Compound & Symmetry & Theory & Result \\
\hline
fergusonite lutetium orthoniobate & - & the study of doping limits (r2SCAN, against HSE06's band edges) & EC − EF at the n-type doping limit 0.51 eV; p-type Fermi-level pinning energy above the valence-band maximum 1.33 eV \\
Cu₂CdSiTe₂Se₂ & Fmm2 & the study of doping limits (r2SCAN+rVV10, against HSE06's band edges) & EC − EF at the n-type doping limit 0.61 eV; p-type Fermi-level pinning energy above the valence-band maximum -0.11 eV \\
ordered In₀.₇₅Ga₀.₂₅N & P6₃mc & the study of doping limits (r2SCAN+rVV10, against HSE06's band edges) & EC − EF at the n-type doping limit -2.47 eV; p-type Fermi-level pinning energy above the valence-band maximum 0.23 eV \\
MgGa3SnP5 & C2221 & the study of doping limits (r2SCAN, against HSE06's band edges) & EC − EF at the n-type doping limit 0.66 eV; p-type Fermi-level pinning energy above the valence-band maximum 0.90 eV; lesser of the p-type doping limit above EV and the n-type doping limit below EC 0.66 eV \\
AgIn2AsSe2 & I-4m2 & the study of doping limits (r2SCAN+rVV10, against HSE06's band edges) & EC − EF at the n-type doping limit -0.39 eV; p-type Fermi-level pinning energy above the valence-band maximum 0.37 eV \\
SrHf₁₅O₃₁ & P1 & the study of doping limits (r2SCAN, against HSE06's band edges) & EC − EF at the n-type doping limit 0.80 eV; p-type Fermi-level pinning energy above the valence-band maximum 2.55 eV \\
tetragonal Na3PS4 & P-421c & the study of doping limits (r2SCAN, against HSE06's band edges) & EC − EF at the n-type doping limit 1.08 eV \\
K₂CuVS₄ & Fddd & the study of doping limits (r2SCAN, against HSE06's band edges) & EC − EF at the n-type doping limit -0.25 eV \\
Na2ZnGeTe4 & I-4 & the study of doping limits (r2SCAN, against HSE06's band edges) & EC − EF at the n-type doping limit 0.87 eV \\
NaMg₂GaTe₄ & I4̄2m & the study of doping limits (r2SCAN+rVV10, against HSE06's band edges) & EC − EF at the n-type doping limit 0.94 eV \\
ordered SiSe₀.₅S₁.₅ & I4₁/acd & the study of doping limits (r2SCAN, against HSE06's band edges) & EC − EF at the n-type doping limit -0.52 eV \\
SiAs₄Se₈ & F4̄3m & the study of doping limits (r2SCAN+rVV10, against HSE06's band edges) & EC − EF at the n-type doping limit 0.36 eV; p-type Fermi-level pinning energy above the valence-band maximum -0.07 eV; lesser of the p-type doping limit above EV and the n-type doping limit below EC -0.07 eV \\
ordered Hg₀.₃₁₂₅Cd₀.₆₈₇₅P₂ & P1 & the study of doping limits (r2SCAN+rVV10, against HSE06's band edges) & EC − EF at the n-type doping limit 0.28 eV; p-type Fermi-level pinning energy above the valence-band maximum -0.11 eV \\
LuAg4Sc3S8 & Pm & the study of doping limits (r2SCAN, against HSE06's band edges) & EC − EF at the n-type doping limit 1.39 eV \\
tetragonal perovskite strontium tin oxide & - & the study of doping limits (r2SCAN, against HSE06's band edges) & EC − EF at the n-type doping limit -0.91 eV; p-type Fermi-level pinning energy above the valence-band maximum 1.03 eV; lesser of the p-type doping limit above EV and the n-type doping limit below EC -0.91 eV \\
Al₄CON₂ & I4̄2m & the study of doping limits (r2SCAN, against HSE06's band edges) & EC − EF at the n-type doping limit 0.01 eV; p-type Fermi-level pinning energy above the valence-band maximum 1.95 eV \\